DFT results

BiVSi2S2 (No. 99)
functional: revTPSS
calculated E_gap: 0.00 eV